Relaxed structures from a DFT study of W on Hf's site near the interface of amorphous HfO2 on monolayer WS2

They can include metastable forms and reference structures, such as a clean host or a free molecule. Learned potentials proposed many of the starting structures, and made any amorphous part.

A periodic cell (H8Hf45O96S32W17, charge +2), relaxed in r2SCAN+rVV10:
198
Lattice="12.6808 0 0 0 10.9819 0 0 0 19.6542" pbc="T T T"
S 1.398 1.421 1.514
S 4.548 1.426 1.52
S 7.714 1.42 1.487
S 10.914 1.426 1.515
S 9.329 4.146 1.5
S 2.974 4.162 1.542
S 6.132 4.159 1.505
S 12.503 4.151 1.507
S 1.404 6.905 1.502
S 4.54 6.928 1.535
S 7.719 6.906 1.481
S 10.911 6.89 1.469
S 2.989 9.669 1.509
S 6.135 9.67 1.525
S 9.324 9.675 1.485
S 12.513 9.662 1.47
W 9.312 5.993 3.038
W 7.728 8.736 3.045
W 10.922 8.732 3.018
W 2.971 0.507 3.088
W 6.141 0.511 3.079
W 9.307 0.511 3.051
W 12.492 0.49 3.065
W 1.39 3.243 3.096
W 4.564 3.249 3.092
W 7.729 3.251 3.054
W 10.91 3.255 3.079
W 2.976 5.996 3.092
W 6.146 5.997 3.064
W 12.495 5.991 3.057
W 1.399 8.738 3.056
W 4.562 8.751 3.089
S 1.367 1.4 4.636
S 7.729 1.428 4.628
S 10.882 1.404 4.632
S 6.162 4.174 4.631
S 9.31 4.175 4.622
S 12.485 4.18 4.644
S 1.387 6.914 4.636
S 4.576 6.913 4.642
S 7.739 6.914 4.611
S 10.89 6.911 4.587
S 9.331 9.63 4.566
S 12.49 9.629 4.599
S 2.967 9.652 4.646
S 6.164 9.655 4.643
S 4.56 1.418 4.655
S 2.986 4.168 4.667
H 8.941 10.095 6.691
H 11.354 7.412 6.908
O 2.441 1.952 7.229
H 8.925 3.374 7.173
O 12.057 2.541 7.427
H 6.294 5.398 7.385
O 12.173 7.478 7.418
O 11.921 10.639 7.351
O 9.133 10.747 7.377
Hf 10.713 1.158 7.537
O 3.598 6.627 7.548
O 1.568 4.715 7.649
O 6.646 6.285 7.569
O 5.315 3.841 7.763
O 4.291 9.735 7.825
O 8.867 2.808 7.963
O 1.905 9.735 8.056
Hf 3.593 4.75 8.199
Hf 3.092 0.474 8.307
O 5.137 1.041 8.286
Hf 1.057 2.82 8.376
O 11.038 4.92 8.42
O 7.539 8.934 8.493
Hf 12.643 9.247 8.487
Hf 0.095 5.798 8.591
Hf 6.547 2.57 8.656
Hf 3.254 8.157 8.671
Hf 5.945 10.134 8.86
O 1.307 7.46 9.148
O 7.439 0.613 9.297
Hf 7.17 6.998 9.274
O 10.428 0.716 9.447
O 1.151 1.095 9.4
O 9.094 6.403 9.429
Hf 9.077 10.034 9.416
O 3.041 3.208 9.536
O 10.697 8.835 9.457
O 7.407 4.425 9.595
Hf 9.56 4.372 9.64
O 5.266 8.046 9.608
O 0.721 4.211 10.055
O 3.579 5.663 10.066
O 3.242 0.087 10.391
O 12.116 6.503 10.439
O 5.915 2.519 10.529
O 0.477 9.657 10.454
O 11.119 3.189 10.603
O 5.668 10.546 10.819
O 3.078 8.361 10.855
O 8.407 8.532 10.868
O 8.538 2.634 11.003
Hf 10.165 7.331 10.962
O 6.477 6.266 11.151
Hf 0.842 7.824 11.244
Hf 1.128 0.482 11.263
Hf 10.298 1.559 11.325
Hf 2.728 4.041 11.336
O 8.862 10.916 11.336
Hf 7.105 1.074 11.42
O 10.193 5.314 11.424
Hf 4.555 6.856 11.35
Hf 6.753 4.177 11.557
Hf 12.131 4.685 11.678
W 4.002 10.151 11.83
O 1.451 5.616 11.962
O 1.807 2.268 12.103
O 11.612 8.216 12.149
O 12.037 0.748 12.218
O 4.761 4.43 12.157
O 5.051 8.716 12.48
O 2.249 10.236 12.533
Hf 8.266 9.31 12.777
O 4.495 0.402 13.012
O 6.771 2.441 13.031
O 8.133 4.675 13.019
O 9.25 7.403 13.008
O 1.463 7.963 13.101
O 3.72 6.636 13.22
O 7.065 10.875 13.161
O 9.783 1.696 13.302
O 12.298 3.581 13.373
O 9.95 9.838 13.542
O 2.708 4.089 13.621
O 12.165 6.154 13.683
Hf 1.743 6.108 14.034
Hf 11.028 7.944 14.097
Hf 11.159 0.38 14.189
Hf 1.308 2.618 14.162
O 5.969 5.977 14.192
Hf 8.514 3.038 14.271
Hf 4.569 4.506 14.42
Hf 8.017 6.287 14.383
Hf 5.026 7.807 14.403
O 7.135 8.322 14.359
Hf 5.935 0.902 14.514
Hf 1.587 9.449 14.486
O 12.223 9.595 14.588
O 1.675 0.543 14.656
O 3.537 9.115 14.935
O 4.711 2.476 15.039
O 9.958 6.175 15.141
Hf 11.528 4.792 15.21
O 0.908 4.577 15.346
O 12.417 1.781 15.368
O 1.341 7.541 15.444
O 7.505 1.774 15.523
O 10.148 3.279 15.461
O 7.773 4.524 15.493
O 3.377 5.798 15.507
O 5.715 10.288 15.667
O 10.145 0.554 15.838
O 9.859 8.721 15.899
O 2.236 2.611 16.105
O 11.939 6.577 16.427
O 5.225 7.786 16.396
O 7.814 6.921 16.455
O 5.247 4.466 16.552
Hf 7.086 8.887 16.643
Hf 1.251 0.742 16.742
O 1.598 9.684 16.695
Hf 3.874 9.52 16.926
Hf 11.188 2.102 17.07
Hf 4.205 2.492 17.062
Hf 10.111 7.117 17.126
O 11.79 4.103 17.182
O 8.056 10.542 17.169
O 3.313 0.547 17.296
Hf 1.195 4 17.318
Hf 7.164 5.062 17.319
Hf 0.774 7.738 17.309
O 12.038 0.137 17.418
Hf 10.223 10.191 17.395
Hf 7.727 1.563 17.526
Hf 3.761 5.991 17.473
O 3.034 7.917 17.84
O 5.771 1.585 17.855
O 1.582 5.934 17.884
O 0.519 2.225 18.025
O 11.53 8.476 17.963
O 7.814 3.442 18.132
O 3.22 4.006 18.05
O 9.719 1.276 18.223
O 9.103 5.671 18.234
O 5.653 9.416 18.167
O 8.849 8.504 18.251
O 5.634 6.032 18.505
H 5.86 10.238 18.634
H 9.471 4.91 18.7
H 5.795 6.741 19.141
H 8.697 8.313 19.184

A periodic cell (H8Hf45O96S32W17, charge +2), relaxed in HSE06+D3(BJ):
198
Lattice="12.6808 0 0 0 10.9819 0 0 0 19.6542" pbc="T T T"
S 1.327 1.372 1.532
S 4.484 1.376 1.532
S 7.656 1.372 1.514
S 10.846 1.38 1.546
S 2.905 4.111 1.549
S 6.071 4.112 1.522
S 9.265 4.106 1.526
S 12.432 4.107 1.529
S 10.844 6.849 1.502
S 1.332 6.86 1.519
S 4.477 6.879 1.546
S 7.659 6.862 1.508
S 2.919 9.622 1.524
S 6.072 9.619 1.54
S 9.255 9.626 1.525
S 12.439 9.618 1.5
W 10.855 8.687 3.041
W 12.429 0.446 3.079
W 2.906 0.46 3.087
W 6.075 0.462 3.081
W 9.241 0.465 3.071
W 1.325 3.196 3.097
W 4.497 3.202 3.087
W 7.664 3.205 3.063
W 10.845 3.212 3.091
W 2.909 5.948 3.086
W 6.08 5.95 3.068
W 9.247 5.949 3.057
W 12.429 5.946 3.066
W 1.332 8.692 3.061
W 4.495 8.703 3.087
W 7.658 8.689 3.062
S 1.311 1.358 4.63
S 4.494 1.373 4.638
S 7.657 1.382 4.624
S 10.823 1.363 4.63
S 2.921 4.121 4.644
S 6.089 4.126 4.619
S 9.242 4.129 4.622
S 12.426 4.134 4.636
S 1.328 6.867 4.623
S 4.504 6.864 4.626
S 7.667 6.865 4.611
S 10.83 6.864 4.595
S 2.902 9.605 4.631
S 6.089 9.609 4.635
S 9.258 9.584 4.575
S 12.43 9.585 4.6
H 8.987 10.103 6.687
H 11.381 7.422 6.9
O 2.451 1.963 7.235
H 8.928 3.384 7.166
O 12.072 2.545 7.439
H 6.313 5.415 7.419
O 12.191 7.492 7.416
O 11.941 10.645 7.353
O 9.16 10.747 7.379
Hf 10.738 1.159 7.536
O 6.69 6.29 7.583
O 3.612 6.637 7.588
O 1.591 4.727 7.66
O 5.334 3.87 7.793
O 4.305 9.764 7.832
O 8.872 2.825 7.955
O 1.92 9.759 8.058
Hf 3.609 4.764 8.235
Hf 3.108 0.498 8.313
O 5.16 1.061 8.289
Hf 1.073 2.837 8.382
O 11.05 4.949 8.424
O 7.553 8.954 8.51
Hf 12.661 9.258 8.492
Hf 0.111 5.81 8.596
Hf 6.569 2.591 8.665
Hf 3.26 8.194 8.665
Hf 5.962 10.161 8.86
O 1.315 7.485 9.147
O 7.458 0.621 9.304
Hf 7.19 7.021 9.282
O 10.443 0.723 9.446
O 1.183 1.116 9.411
O 9.104 6.413 9.448
Hf 9.099 10.044 9.418
O 10.718 8.844 9.461
O 3.046 3.228 9.557
O 7.438 4.418 9.614
Hf 9.585 4.388 9.645
O 5.286 8.069 9.604
O 0.711 4.229 10.039
O 3.613 5.652 10.112
O 3.269 0.109 10.404
O 12.147 6.517 10.446
O 5.95 2.525 10.54
O 0.501 9.675 10.46
O 11.127 3.202 10.611
O 3.099 8.384 10.828
O 5.684 10.554 10.82
O 8.44 8.543 10.878
O 8.562 2.633 11.018
Hf 10.195 7.34 10.964
O 6.471 6.266 11.14
Hf 0.865 7.843 11.247
Hf 1.16 0.499 11.267
Hf 10.32 1.567 11.327
Hf 4.571 6.913 11.335
O 8.887 10.923 11.338
Hf 7.135 1.082 11.423
Hf 2.787 4.051 11.374
O 10.227 5.33 11.422
Hf 6.779 4.179 11.573
Hf 12.161 4.691 11.673
W 4.033 10.194 11.842
O 1.475 5.606 11.972
O 1.837 2.281 12.118
O 11.642 8.22 12.148
O 12.065 0.767 12.213
O 4.798 4.367 12.203
O 5.039 8.745 12.495
O 2.289 10.251 12.534
Hf 8.301 9.322 12.783
O 4.528 0.442 12.999
O 6.82 2.439 13.04
O 8.155 4.688 13.032
O 9.28 7.421 13.016
O 1.511 7.969 13.096
O 3.763 6.627 13.202
O 7.086 10.877 13.155
O 9.819 1.711 13.302
O 12.336 3.607 13.377
O 9.982 9.853 13.542
O 2.733 4.104 13.639
O 12.203 6.179 13.71
Hf 1.768 6.118 14.035
Hf 11.056 7.966 14.093
Hf 11.195 0.394 14.181
Hf 1.333 2.633 14.168
O 6.003 5.987 14.205
Hf 8.555 3.055 14.276
Hf 4.599 4.52 14.425
Hf 8.05 6.303 14.398
Hf 5.048 7.804 14.406
O 7.154 8.328 14.352
Hf 5.981 0.923 14.513
Hf 1.618 9.455 14.489
O 12.26 9.614 14.559
O 1.697 0.547 14.661
O 3.566 9.116 14.94
O 4.75 2.486 15.049
Hf 11.566 4.814 15.224
O 9.999 6.206 15.151
O 12.45 1.792 15.364
O 0.942 4.585 15.355
O 1.339 7.556 15.441
O 7.542 1.794 15.526
O 10.189 3.3 15.454
O 7.817 4.547 15.503
O 3.418 5.839 15.5
O 5.749 10.309 15.662
O 10.188 0.567 15.832
O 9.936 8.731 15.898
O 2.266 2.615 16.107
O 5.253 7.816 16.401
O 11.972 6.547 16.489
O 7.842 6.951 16.463
O 5.272 4.485 16.552
Hf 1.287 0.749 16.74
Hf 7.094 8.914 16.65
O 1.632 9.69 16.692
Hf 3.894 9.522 16.927
Hf 11.229 2.103 17.066
Hf 4.237 2.492 17.066
Hf 10.152 7.136 17.14
O 11.829 4.089 17.184
O 8.091 10.555 17.157
O 3.342 0.554 17.299
Hf 1.226 4.001 17.323
Hf 7.196 5.079 17.324
Hf 0.808 7.736 17.315
O 12.072 0.15 17.416
Hf 10.262 10.204 17.381
Hf 7.761 1.577 17.529
Hf 3.787 5.992 17.475
O 3.056 7.921 17.839
O 5.805 1.592 17.858
O 1.628 5.933 17.888
O 0.56 2.224 18.023
O 3.251 4.008 18.044
O 11.577 8.487 17.967
O 7.832 3.454 18.13
O 9.749 1.287 18.211
O 9.13 5.684 18.236
O 5.671 9.468 18.166
O 8.908 8.534 18.254
O 5.656 6.028 18.513
H 5.856 10.316 18.584
H 9.491 4.929 18.707
H 5.809 6.666 19.215
H 8.78 8.417 19.198

A periodic cell (H8Hf45O96S32W17, charge +1, net moment 1 μB), relaxed in HSE06+D3(BJ):
198
Lattice="12.6808 0 0 0 10.9819 0 0 0 19.6542" pbc="T T T"
S 1.331 1.398 1.537
S 4.486 1.402 1.539
S 7.657 1.399 1.52
S 10.849 1.405 1.548
S 6.072 4.139 1.529
S 9.265 4.13 1.53
S 12.434 4.132 1.532
S 1.337 6.884 1.521
S 7.659 6.887 1.512
S 10.846 6.874 1.503
S 2.923 9.647 1.528
S 6.073 9.645 1.546
S 12.442 9.645 1.501
S 9.257 9.652 1.527
S 2.908 4.137 1.554
S 4.481 6.903 1.551
W 10.858 8.713 3.041
W 2.908 0.486 3.094
W 6.077 0.488 3.087
W 9.244 0.491 3.073
W 12.431 0.472 3.082
W 1.327 3.222 3.101
W 4.498 3.228 3.093
W 7.665 3.23 3.069
W 10.847 3.236 3.093
W 2.912 5.973 3.091
W 6.082 5.975 3.075
W 9.249 5.974 3.058
W 12.431 5.971 3.068
W 1.335 8.717 3.063
W 4.497 8.727 3.093
W 7.661 8.715 3.065
S 1.313 1.384 4.637
S 4.496 1.398 4.645
S 7.661 1.407 4.629
S 10.825 1.389 4.632
S 2.92 4.146 4.649
S 6.091 4.151 4.627
S 9.246 4.155 4.625
S 12.427 4.16 4.639
S 1.329 6.893 4.627
S 4.505 6.89 4.634
S 7.671 6.891 4.615
S 10.831 6.889 4.594
S 2.904 9.629 4.635
S 6.092 9.634 4.639
S 9.264 9.61 4.577
S 12.433 9.61 4.601
H 8.998 10.109 6.698
H 11.316 7.43 6.927
O 2.474 2 7.247
H 8.956 3.388 7.171
O 11.896 10.655 7.317
O 12.056 2.557 7.407
H 6.298 5.412 7.445
O 12.156 7.508 7.389
O 9.138 10.768 7.382
Hf 10.713 1.183 7.561
O 6.71 6.278 7.579
O 3.623 6.628 7.642
O 1.597 4.749 7.651
O 5.318 3.875 7.826
O 4.294 9.792 7.833
O 8.899 2.809 7.945
O 1.895 9.778 8.008
Hf 3.091 0.516 8.338
O 5.155 1.076 8.304
Hf 3.597 4.754 8.303
Hf 1.053 2.853 8.372
O 11.003 4.986 8.38
O 7.55 8.959 8.512
Hf 12.639 9.274 8.45
Hf 0.092 5.812 8.59
Hf 3.235 8.226 8.643
Hf 6.564 2.584 8.682
Hf 5.955 10.172 8.879
O 1.291 7.504 9.107
O 7.463 0.632 9.305
Hf 7.188 7.023 9.283
O 1.133 1.124 9.371
O 10.701 8.835 9.443
Hf 9.09 10.041 9.427
O 10.442 0.715 9.462
O 9.093 6.418 9.462
O 2.991 3.226 9.608
O 7.456 4.391 9.609
Hf 9.594 4.395 9.636
O 5.29 8.086 9.577
O 0.583 4.247 9.937
O 3.681 5.593 10.192
O 3.192 0.109 10.393
O 0.454 9.696 10.412
O 12.172 6.534 10.461
O 5.946 2.518 10.555
O 11.099 3.189 10.614
O 3.074 8.369 10.771
O 5.727 10.529 10.832
O 8.441 8.532 10.883
O 8.544 2.625 11.048
Hf 10.204 7.34 10.966
O 6.455 6.233 11.123
Hf 1.151 0.515 11.249
Hf 0.867 7.907 11.212
Hf 10.304 1.56 11.345
Hf 4.589 7.016 11.316
O 8.878 10.912 11.347
Hf 7.119 1.058 11.44
O 10.245 5.332 11.409
Hf 2.921 4.02 11.467
Hf 6.815 4.157 11.585
Hf 12.183 4.673 11.658
W 4.036 10.249 11.873
O 1.497 5.469 11.982
O 1.824 2.289 12.129
O 12.046 0.762 12.227
O 11.64 8.24 12.151
O 4.862 4.222 12.304
O 5.125 8.699 12.513
O 2.169 10.258 12.516
Hf 8.278 9.296 12.79
O 9.28 7.401 13.019
O 4.501 0.476 13.067
O 6.846 2.409 13.068
O 8.178 4.672 13.051
O 1.535 7.907 13.057
O 3.776 6.558 13.156
O 7.09 10.86 13.181
O 9.813 1.691 13.323
O 12.321 3.589 13.386
O 9.964 9.831 13.555
O 2.769 4.055 13.697
O 12.205 6.162 13.692
Hf 1.786 6.084 14.016
Hf 11.064 7.948 14.088
Hf 11.19 0.363 14.178
Hf 1.33 2.609 14.171
O 6.02 5.966 14.215
Hf 8.556 3.032 14.294
Hf 8.057 6.289 14.415
Hf 5.028 7.767 14.369
O 7.171 8.314 14.39
Hf 1.635 9.444 14.426
Hf 5.982 0.906 14.526
Hf 4.636 4.484 14.458
O 12.272 9.592 14.552
O 1.712 0.536 14.681
O 3.568 9.091 14.928
O 4.775 2.469 15.107
Hf 11.575 4.791 15.205
O 10.005 6.182 15.155
O 12.449 1.765 15.368
O 0.949 4.564 15.351
O 1.353 7.54 15.405
O 10.194 3.282 15.468
O 7.816 4.53 15.523
O 3.447 5.848 15.491
O 7.547 1.779 15.558
O 5.744 10.313 15.698
O 10.192 0.543 15.841
O 9.951 8.711 15.905
O 2.269 2.592 16.123
O 5.26 7.811 16.389
O 11.988 6.534 16.463
O 7.854 6.933 16.485
O 5.284 4.481 16.588
Hf 7.088 8.892 16.634
Hf 1.292 0.72 16.739
O 1.648 9.669 16.68
Hf 3.901 9.501 16.912
Hf 11.234 2.086 17.064
Hf 4.237 2.459 17.1
Hf 10.175 7.114 17.139
O 11.835 4.076 17.179
O 8.091 10.527 17.186
O 3.345 0.534 17.322
Hf 1.23 3.98 17.319
Hf 7.206 5.066 17.342
Hf 0.829 7.723 17.28
O 12.077 0.128 17.428
Hf 10.269 10.182 17.385
Hf 3.799 5.978 17.469
Hf 7.763 1.554 17.55
O 3.067 7.903 17.839
O 5.81 1.58 17.91
O 1.639 5.917 17.871
O 0.558 2.208 18.028
O 11.607 8.46 17.964
O 3.254 3.992 18.056
O 9.755 1.273 18.221
O 7.838 3.438 18.151
O 9.154 5.664 18.247
O 5.672 9.43 18.177
O 8.952 8.511 18.272
O 5.665 6.045 18.526
H 5.863 10.279 18.59
H 9.519 4.892 18.686
H 5.822 6.765 19.141
H 8.828 8.376 19.213

A periodic cell (H8Hf45O96S32W17, net moment 2 μB), relaxed in HSE06+D3(BJ):
198
Lattice="12.6808 0 0 0 10.9819 0 0 0 19.6542" pbc="T T T"
S 1.304 1.361 1.542
S 4.46 1.365 1.544
S 7.631 1.363 1.527
S 6.045 4.104 1.531
S 9.236 4.096 1.534
S 12.408 4.098 1.535
S 1.309 6.849 1.526
S 10.819 6.842 1.509
S 7.632 6.854 1.518
S 2.896 9.611 1.534
S 9.228 9.618 1.541
S 12.413 9.609 1.509
S 10.82 1.369 1.553
S 2.88 4.101 1.558
S 4.454 6.866 1.555
S 6.046 9.608 1.55
W 12.404 0.438 3.089
W 2.881 0.45 3.1
W 6.05 0.452 3.093
W 9.217 0.458 3.083
W 1.3 3.186 3.106
W 4.471 3.192 3.097
W 7.637 3.196 3.074
W 10.82 3.202 3.096
W 2.885 5.937 3.095
W 6.054 5.94 3.079
W 9.222 5.94 3.063
W 12.404 5.937 3.073
W 1.307 8.681 3.069
W 4.469 8.691 3.098
W 7.632 8.679 3.074
W 10.831 8.678 3.051
S 1.287 1.349 4.646
S 7.632 1.373 4.636
S 10.8 1.359 4.636
S 6.063 4.115 4.631
S 9.219 4.12 4.628
S 12.4 4.126 4.642
S 1.301 6.857 4.633
S 4.478 6.853 4.64
S 7.643 6.854 4.621
S 10.804 6.853 4.602
S 2.877 9.593 4.642
S 6.062 9.599 4.647
S 9.235 9.575 4.588
S 12.406 9.576 4.609
S 4.469 1.363 4.65
S 2.893 4.11 4.653
H 9.019 10.116 6.703
H 11.285 7.425 6.976
O 2.482 2.018 7.243
H 9.005 3.408 7.171
O 11.893 10.665 7.292
O 12.062 2.57 7.373
O 12.152 7.513 7.382
O 9.147 10.786 7.377
H 6.309 5.423 7.463
Hf 10.719 1.2 7.574
O 1.603 4.767 7.645
O 6.733 6.288 7.571
O 3.63 6.633 7.649
O 5.325 3.886 7.825
O 8.945 2.819 7.936
O 4.301 9.804 7.851
O 1.901 9.781 7.985
Hf 3.086 0.522 8.349
O 5.152 1.093 8.32
Hf 3.601 4.753 8.31
Hf 1.052 2.862 8.361
O 11.014 5.006 8.375
Hf 12.645 9.29 8.429
O 7.55 8.983 8.515
Hf 0.107 5.827 8.6
Hf 6.573 2.59 8.698
Hf 3.251 8.233 8.651
Hf 5.96 10.203 8.912
O 1.297 7.525 9.101
O 7.481 0.671 9.286
O 1.101 1.134 9.343
Hf 7.199 7.045 9.28
O 10.699 8.842 9.425
Hf 9.093 10.058 9.431
O 10.459 0.723 9.467
O 9.102 6.428 9.459
O 2.983 3.225 9.607
O 7.475 4.391 9.594
Hf 9.608 4.406 9.636
O 5.296 8.067 9.575
O 0.578 4.261 9.922
O 3.693 5.577 10.195
O 3.155 0.129 10.377
O 0.433 9.723 10.377
O 12.197 6.553 10.476
O 5.948 2.539 10.561
O 11.109 3.199 10.612
O 3.076 8.341 10.779
O 8.458 8.54 10.877
O 5.835 10.528 10.855
Hf 10.216 7.353 10.962
O 8.553 2.652 11.052
O 6.485 6.231 11.111
Hf 1.165 0.53 11.24
Hf 0.875 7.962 11.206
Hf 4.615 6.998 11.321
O 8.88 10.929 11.34
Hf 10.301 1.576 11.35
O 10.26 5.346 11.403
Hf 7.102 1.064 11.469
Hf 2.946 4.008 11.477
Hf 6.842 4.164 11.585
Hf 12.199 4.681 11.661
W 4.039 10.162 11.817
O 1.514 5.43 11.994
O 1.812 2.31 12.127
O 11.644 8.268 12.147
O 12.042 0.776 12.23
O 4.884 4.258 12.309
O 5.201 8.644 12.499
O 2.095 10.251 12.501
Hf 8.28 9.309 12.786
O 4.607 0.545 12.963
O 9.292 7.409 13.018
O 6.853 2.447 13.068
O 8.191 4.689 13.063
O 1.531 7.89 13.05
O 3.777 6.563 13.17
O 7.186 10.9 13.236
O 9.816 1.708 13.328
O 12.317 3.593 13.392
O 9.975 9.835 13.548
O 2.792 4.045 13.706
O 12.203 6.164 13.682
Hf 1.795 6.085 14.013
Hf 11.076 7.961 14.082
Hf 11.193 0.371 14.165
Hf 1.338 2.614 14.17
O 6.031 5.986 14.227
Hf 8.543 3.03 14.306
Hf 8.069 6.303 14.42
Hf 5.032 7.784 14.357
O 7.192 8.33 14.403
Hf 1.646 9.465 14.39
Hf 5.899 0.9 14.45
Hf 4.65 4.498 14.464
O 12.284 9.606 14.552
O 1.735 0.554 14.691
O 3.561 9.083 14.926
O 4.778 2.504 15.126
Hf 11.577 4.796 15.199
O 10.014 6.195 15.161
O 0.952 4.567 15.346
O 12.457 1.766 15.369
O 1.356 7.549 15.394
O 7.514 1.8 15.549
O 10.195 3.288 15.479
O 7.829 4.55 15.534
O 3.442 5.838 15.502
O 5.719 10.308 15.671
O 10.195 0.553 15.836
O 9.975 8.723 15.903
O 2.276 2.603 16.131
O 5.261 7.816 16.393
O 12 6.535 16.463
O 7.866 6.958 16.5
O 5.299 4.507 16.609
Hf 7.077 8.916 16.602
Hf 1.298 0.728 16.738
O 1.658 9.68 16.683
Hf 3.9 9.511 16.9
Hf 11.236 2.096 17.058
Hf 4.247 2.469 17.106
Hf 10.192 7.127 17.138
O 11.843 4.083 17.18
O 8.091 10.532 17.186
O 3.352 0.547 17.326
Hf 1.238 3.99 17.315
Hf 7.215 5.085 17.348
Hf 0.844 7.734 17.267
O 12.079 0.141 17.436
Hf 10.275 10.194 17.375
Hf 7.756 1.566 17.516
Hf 3.811 5.989 17.47
O 3.076 7.913 17.844
O 5.814 1.582 17.931
O 1.65 5.925 17.873
O 0.567 2.219 18.033
O 11.635 8.467 17.96
O 3.265 4.001 18.066
O 9.751 1.291 18.21
O 7.832 3.448 18.154
O 5.67 9.47 18.166
O 9.176 5.672 18.252
O 9.003 8.531 18.289
O 5.677 6.077 18.543
H 5.856 10.345 18.526
H 9.545 4.884 18.656
H 5.841 6.848 19.089
H 8.899 8.407 19.232

A periodic cell (H8Hf45O96S32W17, charge -1, net moment 1 μB), relaxed in HSE06+D3(BJ):
198
Lattice="12.6808 0 0 0 10.9819 0 0 0 19.6542" pbc="T T T"
S 1.302 1.384 1.544
S 4.459 1.39 1.542
S 7.629 1.387 1.526
S 6.046 4.123 1.533
S 9.239 4.117 1.536
S 12.406 4.116 1.538
S 1.308 6.872 1.522
S 4.453 6.893 1.55
S 7.634 6.874 1.517
S 10.819 6.861 1.51
S 2.896 9.636 1.53
S 6.047 9.637 1.545
S 9.229 9.637 1.544
S 12.417 9.633 1.504
S 10.822 1.391 1.564
S 2.88 4.123 1.554
W 10.842 8.697 3.045
W 2.879 0.475 3.093
W 6.048 0.474 3.088
W 9.208 0.482 3.081
W 12.408 0.451 3.086
W 1.303 3.208 3.102
W 4.467 3.216 3.091
W 7.639 3.219 3.071
W 10.814 3.228 3.099
W 2.883 5.958 3.085
W 6.051 5.962 3.071
W 9.221 5.957 3.061
W 12.405 5.958 3.068
W 1.305 8.704 3.061
W 4.473 8.719 3.088
W 7.62 8.7 3.067
S 1.289 1.371 4.635
S 4.468 1.387 4.64
S 7.627 1.397 4.63
S 10.798 1.376 4.633
S 2.896 4.136 4.644
S 6.061 4.139 4.621
S 9.216 4.143 4.627
S 12.403 4.148 4.635
S 1.305 6.879 4.619
S 4.476 6.879 4.623
S 7.641 6.876 4.608
S 10.806 6.875 4.592
S 2.879 9.616 4.628
S 6.06 9.624 4.638
S 9.235 9.591 4.572
S 12.412 9.594 4.601
H 9.003 10.115 6.676
H 11.374 7.424 6.859
H 8.973 3.399 7.156
O 2.487 2.021 7.262
O 11.905 10.669 7.309
O 12.053 2.57 7.402
H 6.306 5.418 7.442
O 12.179 7.508 7.38
O 9.152 10.758 7.375
Hf 10.713 1.193 7.538
O 6.724 6.28 7.582
O 1.6 4.758 7.656
O 3.633 6.621 7.661
O 5.325 3.875 7.833
O 8.923 2.823 7.933
O 4.302 9.794 7.86
O 1.904 9.772 7.999
O 5.153 1.084 8.327
Hf 3.599 4.74 8.306
Hf 3.088 0.515 8.35
Hf 1.05 2.855 8.37
O 11.016 4.999 8.384
Hf 12.648 9.283 8.428
O 7.548 8.971 8.521
Hf 0.107 5.822 8.597
Hf 6.577 2.584 8.692
Hf 3.253 8.223 8.656
Hf 5.962 10.195 8.911
O 1.301 7.512 9.114
O 7.481 0.661 9.284
Hf 7.197 7.034 9.282
O 10.44 0.73 9.446
O 1.106 1.127 9.352
O 10.704 8.838 9.431
Hf 9.096 10.052 9.42
O 9.102 6.42 9.461
O 2.987 3.22 9.618
O 7.472 4.39 9.601
Hf 9.605 4.398 9.634
O 5.296 8.056 9.582
O 0.585 4.256 9.934
O 3.691 5.573 10.196
O 3.16 0.122 10.38
O 0.437 9.712 10.383
O 12.193 6.546 10.475
O 5.954 2.53 10.56
O 11.11 3.195 10.614
O 3.079 8.335 10.786
O 8.46 8.532 10.879
O 5.839 10.519 10.857
O 8.555 2.644 11.045
Hf 10.216 7.347 10.961
O 6.486 6.224 11.119
Hf 1.169 0.521 11.244
Hf 0.875 7.949 11.209
Hf 10.301 1.565 11.336
Hf 4.616 6.988 11.324
O 8.882 10.92 11.335
O 10.258 5.34 11.405
Hf 7.106 1.056 11.466
Hf 2.939 4.01 11.477
Hf 6.84 4.155 11.586
Hf 12.196 4.676 11.66
W 4.043 10.153 11.819
O 1.51 5.439 11.998
O 1.811 2.305 12.131
O 11.645 8.258 12.149
O 12.041 0.769 12.222
O 4.881 4.253 12.308
O 5.206 8.636 12.501
O 2.102 10.247 12.508
Hf 8.278 9.3 12.785
O 4.612 0.536 12.966
O 9.292 7.401 13.021
O 6.856 2.439 13.067
O 8.191 4.681 13.063
O 1.532 7.889 13.056
O 3.776 6.559 13.175
O 7.189 10.894 13.237
O 9.816 1.705 13.318
O 12.319 3.593 13.393
O 9.974 9.829 13.544
O 2.787 4.046 13.706
O 12.203 6.164 13.693
Hf 1.793 6.084 14.02
Hf 11.073 7.958 14.086
Hf 11.19 0.369 14.161
Hf 1.337 2.612 14.171
O 6.03 5.982 14.224
Hf 8.543 3.022 14.306
Hf 8.069 6.296 14.422
Hf 5.035 7.781 14.361
O 7.194 8.321 14.404
Hf 1.644 9.461 14.395
Hf 5.902 0.892 14.455
Hf 4.646 4.498 14.466
O 12.282 9.605 14.546
O 1.734 0.551 14.691
O 3.558 9.075 14.929
O 4.776 2.498 15.118
Hf 11.576 4.793 15.207
O 10.016 6.191 15.164
O 12.454 1.762 15.363
O 0.951 4.565 15.351
O 1.345 7.547 15.4
O 10.197 3.282 15.474
O 7.828 4.543 15.53
O 3.439 5.836 15.505
O 7.516 1.793 15.551
O 5.717 10.295 15.669
O 10.194 0.546 15.829
O 9.979 8.714 15.9
O 2.272 2.6 16.129
O 5.259 7.805 16.393
O 11.998 6.522 16.482
O 7.868 6.949 16.499
O 5.298 4.503 16.593
Hf 7.076 8.901 16.618
Hf 1.298 0.724 16.737
O 1.656 9.677 16.683
Hf 3.901 9.508 16.903
Hf 11.236 2.088 17.057
Hf 4.245 2.467 17.101
Hf 10.192 7.124 17.148
O 11.843 4.073 17.178
O 8.089 10.525 17.17
O 3.353 0.542 17.316
Hf 1.238 3.985 17.321
Hf 0.844 7.729 17.278
O 12.079 0.135 17.424
Hf 7.221 5.074 17.352
Hf 10.274 10.19 17.376
Hf 7.752 1.554 17.523
Hf 3.813 5.986 17.476
O 3.07 7.909 17.836
O 5.809 1.583 17.918
O 1.652 5.92 17.871
O 0.564 2.211 18.025
O 11.632 8.47 17.954
O 7.842 3.436 18.14
O 3.265 3.998 18.056
O 9.752 1.273 18.199
O 9.171 5.664 18.244
O 5.669 9.448 18.164
O 8.997 8.531 18.284
O 5.678 6.041 18.535
H 5.857 10.292 18.59
H 9.532 4.912 18.72
H 5.831 6.687 19.229
H 8.893 8.446 19.234
